First-principles data

GGA-PBE gives trigonal HgMg3S3Se (P3m1) a volume of 25 Å³/atom.

GGA-PBEsol gives a freestanding sheet of monoclinic ordered HfSe1.5S0.5 (Cm) (2 layers thick) an ionization energy of 5.6 eV.